| Compound | System | Theory | Remark | Change in adsorption energy from the clean surface (positive if weaker) [eV] |
|---|---|---|---|---|
| MoCl4 adsorbed on O-precovered Mo(110) with 6.2 O atoms per nm² | 1.12 nm² cell | optB88-vdW//rev-vdW-DF2 | the same calculation in rev-vdW-DF2 missed its lab check on clean surfaces; the layer rearranges into a higher form than its reference, and a lower one may exist; it may split as it lands; an adsorbed state may be short-lived | 1.10 |
| HCO adsorbed on CO-precovered Rh(111) with 6.0 CO per nm² | 1.01 nm² cell | rev-vdW-DF2 | this method missed its lab check on clean surfaces; an adsorbed state may be short-lived | -0.01 |
| H adatom on Ir(111) at an initial EtCp coverage of 1.9 nm⁻² | 1.61 nm² cell | rev-vdW-DF2 | this method missed its lab check on clean surfaces; the clean surface's cell may differ in width | 0.14 |
| CH2CH2OH on Ru(0001) precovered with 1.3 ethylbenzene molecules per nm² | 1.59 nm² cell, PhEt: ethylbenzene | rev-vdW-DF2 | this method missed its lab check on clean surfaces; the clean surface's cell may differ in width | 0.26 |